Simulation summary

tetragonal yttrium bismuth oxide (Y2BiO2) (I4/mmm), biaxially strained by +1.5% in the (001) plane, cell otherwise fixed; LDA; lowest optical phonon frequency at Γ (imaginary shown as negative): 57.33 cm-1
rhombohedral lanthanum silver oxide (LaAgO2) (R-3m); PBE; lowest optical phonon frequency at Γ (imaginary shown as negative): 82.69 cm-1; mean high-frequency relative permittivity: 4.724; direction-averaged n(0): 2.173; birefringence (n_e − n_o): -0.046
rhombohedral lithium aluminum sulfide (LiAlS2) (R3m), using the LiAlSe2 cell parameters; PET-OMat-S (machine-learned potential); lowest optical phonon frequency at Γ (imaginary shown as negative): 99.93 cm-1
cubic scandium titanium nitride (Sc3TiN4) (Pm-3m); PBEsol; lowest optical phonon frequency at Γ (imaginary shown as negative): 236.7 cm-1
B20 CoSi (P213); GFN1-xTB (tight binding); lowest optical phonon frequency at Γ (imaginary shown as negative): 167.2 cm-1
alpha-quartz SiO2, biaxial ε_∥ = +2%, (0001) plane; non-SCC DFTB (tight binding); lowest optical phonon frequency at Γ (imaginary shown as negative): 96.65 cm-1
FeSe (P4/nmm), +1.5% uniaxial strain along [110]; rev-vdW-DF2 (remark: doubtful); lowest optical phonon frequency at Γ (imaginary shown as negative): 141.9 cm-1
hexagonal lanthanum niobium indium carbide (LaNbInC) (P63mc); SevenNet-0 (machine-learned potential); lowest optical phonon frequency at Γ (imaginary shown as negative): 38.06 cm-1
AgCuAl (P3m1), at 3 GPa; PET-OMat-S (machine-learned potential); lowest optical phonon frequency at Γ (imaginary shown as negative): 93.32 cm-1
orthorhombic CoRu intermetallic (Cmme); PET-OMat-S (machine-learned potential); lowest optical phonon frequency at Γ (imaginary shown as negative): -183.7 cm-1
Mo2S3Se (P3m1), +3.6% shear strain between [11-20] and [0001]; PBE+D3(BJ); lowest optical phonon frequency at Γ (imaginary shown as negative): 30.69 cm-1
rhombohedral magnesium zinc oxide (MgZnO2) (R-3m); PBE; lowest optical phonon frequency at Γ (imaginary shown as negative): 151.2 cm-1; mean high-frequency relative permittivity: 4.067
NiAs-type TiSe; r2SCAN; lowest optical phonon frequency at Γ (imaginary shown as negative): 170.2 cm-1
trigonal HgCd2STe2 (P3m1); PBE; lowest optical phonon frequency at Γ (imaginary shown as negative): 21.55 cm-1
hcp Co, biaxially strained by -4.5% in the (0001) plane, cell otherwise fixed; PBE; lowest optical phonon frequency at Γ (imaginary shown as negative): 163.2 cm-1
tetragonal Ni2Co3Al3 intermetallic (P4mm); MACE-MPA-0 (machine-learned potential); lowest optical phonon frequency at Γ (imaginary shown as negative): 108.8 cm-1
orthorhombic Al3P2As (Imm2); PBEsol+D3; lowest optical phonon frequency at Γ (imaginary shown as negative): 103.1 cm-1
wurtzite HgS; PBE; lowest optical phonon frequency at Γ (imaginary shown as negative): 24.55 cm-1
orthorhombic SnSi3C4 (Amm2), uniaxial strain ε = -0.8% along [100]; GFN1-xTB (tight binding); lowest optical phonon frequency at Γ (imaginary shown as negative): 140.4 cm-1
trigonal AlLaPAs (P3m1), using the InAlPAs cell parameters; LDA; lowest optical phonon frequency at Γ (imaginary shown as negative): -42.91 cm-1
monoclinic titanium niobium molybdenum silicide (TiNbMoSi6) (P2); MACE-MPA-0 (machine-learned potential); lowest optical phonon frequency at Γ (imaginary shown as negative): 171.1 cm-1
InGaSb2 (P3m1), +1% uniaxial strain along [11-20]; PBE+D3; lowest optical phonon frequency at Γ (imaginary shown as negative): 60.85 cm-1
L10 GaMn (P4/mmm); r2SCAN; lowest optical phonon frequency at Γ (imaginary shown as negative): 177.5 cm-1
Sr2MnVO6 (P4/mmm); PET-OMat-S (machine-learned potential); lowest optical phonon frequency at Γ (imaginary shown as negative): -292.4 cm-1
rock-salt InN, uniaxial strain ε = -0.8% along [001]; GFN1-xTB (tight binding); lowest optical phonon frequency at Γ (imaginary shown as negative): 251.5 cm-1
rhombohedral HgNO3 (R3m); PBEsol; lowest optical phonon frequency at Γ (imaginary shown as negative): 83.86 cm-1
tetragonal Mn2Fe2CoNi3 intermetallic (P4mm); MEAM (force field); lowest optical phonon frequency at Γ (imaginary shown as negative): 63.92 cm-1
CdZnSe2 (P-4m2); AM05; lowest optical phonon frequency at Γ (imaginary shown as negative): 46.41 cm-1
LiCrRu2 (Fm-3m), -1% biaxial strain in the (001) plane; PBE; lowest optical phonon frequency at Γ (imaginary shown as negative): 112.1 cm-1
orthorhombic indium sulfide (InS) (Pnnm), biaxial ε_∥ = +1.2%, (100) plane; MACE-MPA-0 (machine-learned potential) (remark: doubtful: it relaxed to a cell whose proportions differ from the given one's by over 8%); lowest optical phonon frequency at Γ (imaginary shown as negative): 43.16 cm-1
cubic Ge (Ia-3), pressure: 4 GPa; GFN1-xTB (tight binding); lowest optical phonon frequency at Γ (imaginary shown as negative): 69.21 cm-1
hexagonal GeS (P63mc); rev-vdW-DF2; lowest optical phonon frequency at Γ (imaginary shown as negative): 46.02 cm-1